Crystal; Space group; System; Method; Density of electronic states g(E) within roughly 0.4 eV on either side of the Fermi level [states/eV per atom]; Strain energy [meV/atom]; Average in-plane normal stress (+ tensile, − compressive) [GPa]
HfTa₂NbO₈; Imm2, No. 44; +1.6% (100) biaxial strain, out-of-plane dimension fixed; DFT-r2SCAN; 0.299; 10.94; 9.137